Computed values

At the HSE06 level, Pd4Se in P-42_1c, #114 (uniaxial [001] strain of +3.6%) shows a density of states within about 0.2 eV of the Fermi level of 0.345 states/eV per atom, an energy relative to the unstrained cell of 5.370 meV/atom and a uniaxial stress, positive in tension of 2.814 GPa.

At the rSCAN level, N3ScV2 in Immm, #71 shows a density of states within about 0.2 eV of the Fermi level of 0.605 states/eV per atom.

According to PBEsol, AgAl3CaGe2La2 in Amm2, #38 has a density of states within about 0.2 eV of the Fermi level of 0.458 states/eV per atom, a shear modulus (Hill average) of 41.74 GPa, a Young's modulus (Hill average) of 104.5 GPa, a Poisson's ratio (Hill average) of 0.251, a longitudinal speed of sound in a polycrystal of 4.791 km/s and a transverse speed of sound in a polycrystal of 2.762 km/s.

At the LDA level, Ca2GaSn in P4/mmm, #123 shows a density of states within about 0.2 eV of the Fermi level of 0.394 states/eV per atom and a mean Fermi velocity of 7.870 10⁵ m/s.

At the LDA level, Ti4SnPN2 in P-6m2 shows a density of states within about 0.2 eV of the Fermi level of 0.549 states/eV per atom.

According to HSE06, NbNi2 in Cmcm, #63 (+1.6% (001) biaxial strain, out-of-plane dimension fixed) (remark: doubtful) has a density of states within about 0.2 eV of the Fermi level of 0.353 states/eV per atom, an energy relative to the unstrained cell of 10.39 meV/atom and a mean in-plane stress, positive in tension of 7.732 GPa.

According to HSEsol, In4N3Sb in R3m, #160 has a density of states within about 0.2 eV of the Fermi level of 0.149 states/eV per atom.

According to r2SCAN, AlLu in Pm-3m, #221 (uniaxial [001] strain of -1.6%) has a density of states within about 0.2 eV of the Fermi level of 0.366 states/eV per atom, a mean Fermi velocity of 6.903 10⁵ m/s, an energy relative to the unstrained cell of 0.802 meV/atom and a uniaxial stress, positive in tension of -0.700 GPa.

According to LDA, CuNb in Cmcm, #63 (lattice parameters set to NbIr values) has a density of states within about 0.2 eV of the Fermi level of 1.011 states/eV per atom and a mean Fermi velocity of 2.598 10⁵ m/s.

At the PBEsol level, Co2SnZn in Fm-3m, #225 (+2.4% (110) biaxial strain, out-of-plane dimension fixed) shows a density of states within about 0.2 eV of the Fermi level of 0.674 states/eV per atom, a mean Fermi velocity of 3.123 10⁵ m/s, a spin polarisation near the Fermi level of 36.06 %, a largest spin moment on one atom of 0.278 μB, an energy relative to the unstrained cell of 17.15 meV/atom and a mean in-plane stress, positive in tension of 8.330 GPa.

At the HSE06 level, B6HfSc2 in P6/mmm, #191 shows a density of states within about 0.2 eV of the Fermi level of 0.176 states/eV per atom, a shear modulus (Hill average) of 231.9 GPa, a Young's modulus (Hill average) of 515.2 GPa, an elastic constant C11 of 565.6 GPa, an elastic constant C12 of 52.70 GPa and an elastic constant C13 of 81.86 GPa.

According to HSE06, TiTaW2 in F-43m has a density of states within about 0.2 eV of the Fermi level of 0.914 states/eV per atom and a mean Fermi velocity of 6.159 10⁵ m/s.

At the LDA level, Os2O5 in C2/m shows a density of states within about 0.2 eV of the Fermi level of 0.344 states/eV per atom.

At the r2SCAN-L level, YRh2PtB in P4/mmm shows a density of states within about 0.2 eV of the Fermi level of 0.060 states/eV per atom.

At the PBEsol level, Lu3MgO in Pm-3m, #221 shows a density of states within about 0.2 eV of the Fermi level of 0.454 states/eV per atom, a shear modulus (Hill average) of 56.65 GPa, a Young's modulus (Hill average) of 138.1 GPa, an elastic constant C11 of 149.4 GPa, an elastic constant C12 of 48.05 GPa and an elastic constant C44 of 61.04 GPa.

At the WC level, Co3NiRh2Ti2 in Fmmm, #69 (uniaxially strained by +2.4% along [001], zero transverse strain) shows a density of states within about 0.2 eV of the Fermi level of 1.196 states/eV per atom.

At the HSE06 level, MgTiGa2 in P4/mmm (+0.8% uniaxial strain along [001]) shows a density of states within about 0.2 eV of the Fermi level of 0.278 states/eV per atom, a mean Fermi velocity of 6.926 10⁵ m/s, an energy relative to the unstrained cell of 0.476 meV/atom and a uniaxial stress, positive in tension of 1.136 GPa.

According to PBEsol+SOC, AuIn2 in Fm-3m, #225 has a density of states within about 0.2 eV of the Fermi level of 0.344 states/eV per atom and a mean Fermi velocity of 10.93 10⁵ m/s.

At the PBEsol level, W2Nb in Cmcm (+1.2% biaxial strain in the (100) plane) shows a density of states within about 0.2 eV of the Fermi level of 0.430 states/eV per atom, an energy relative to the unstrained cell of 7.231 meV/atom and a mean in-plane stress, positive in tension of 5.925 GPa.

According to PBEsol, SiTi in P6_3/mmc, #194 has a density of states within about 0.2 eV of the Fermi level of 0.577 states/eV per atom and a mean Fermi velocity of 4.893 10⁵ m/s.

At the OFR2 level, ZrAl3-type Pd3In in I4/mmm (-2% biaxial strain in the (100) plane) (remark: doubtful: the average over energy may be far from the value at the Fermi level itself, and can even change the other way) shows a density of states within about 0.2 eV of the Fermi level of 0.383 states/eV per atom.

According to r2SCAN, Ir5Ni in P4/mmm, #123 (-1% equibiaxial strain in (110)) has a density of states within about 0.2 eV of the Fermi level of 0.926 states/eV per atom, an energy relative to the unstrained cell of 5.082 meV/atom and a mean in-plane stress, positive in tension of -6.201 GPa.

At the r2SCAN level, GeIn2S in R-3m, #166 shows a density of states within about 0.2 eV of the Fermi level of 0.387 states/eV per atom and a mean Fermi velocity of 8.181 10⁵ m/s.

At the LDA level, TiCu3 in Fm-3m shows a density of states within about 0.2 eV of the Fermi level of 0.729 states/eV per atom and a mean Fermi velocity of 3.356 10⁵ m/s.